Computed values

When CuGeAsSe (R3m) is calculated with r2SCAN (remark: metallic, and in good metals electrons carry most of the heat; the lattice part leaves out scattering by electrons, so may be too high), the lowest optical phonon at the zone centre (negative if imaginary) is 56.57 cm⁻¹, the mean lattice thermal conductivity at 300 K is 13.92 W/(m K), the lattice thermal conductivity across the c axis at 300 K is 14.83 W/(m K) and the mean lattice thermal conductivity at 300 K with a single isotope of each element is 14.31 W/(m K). We ran PET-OMat-S+D3(BJ) (machine-learned potential) on zincblende aluminium phosphide (+3.6% [111] uniaxial strain, lateral dimensions fixed) and found that its energy relative to the unstrained cell is 13.26 meV/atom and its uniaxial stress, positive in tension is 5.794 GPa. When Pb5SnS2Te4 (Pm) (biaxially strained by -2.4% in the (100) plane) is calculated with r2SCAN+rVV10, the energy relative to the unstrained cell is 7.111 meV/atom and the mean in-plane stress, positive in tension is -1.605 GPa. When In2Ga2N3As (P3m1) is calculated with OFR2, the formation energy is -0.21 eV per atom. When Na2YSbTe4 (P2/m) is calculated with PET-OMat-S (machine-learned potential), the shear modulus (Hill average) is 16.05 GPa, the Young's modulus (Hill average) is 40.42 GPa, the Poisson's ratio (Hill average) is 0.259, the longitudinal speed of sound in a polycrystal is 3.165 km/s, the transverse speed of sound in a polycrystal is 1.806 km/s and the elastic Debye temperature is 187.5 K. When SrPdNi (Imma) is calculated with vdW-DF3-opt1, the volume is 18.0 Å³ per atom. When MgCdMn4Te6 (P3m1) is calculated with HSEsol (remark: not the ground state), the magnetic moment is 1.67 μB per atom. When Ca2PtGaN (P4/mmm) is calculated with PBEsol, the elastic constant C33 is 250.4 GPa, the elastic constant C44 is 43.30 GPa, the Poisson's ratio (Hill average) is 0.301, the longitudinal speed of sound in a polycrystal is 4.395 km/s, the transverse speed of sound in a polycrystal is 2.345 km/s and the elastic Debye temperature is 293.5 K.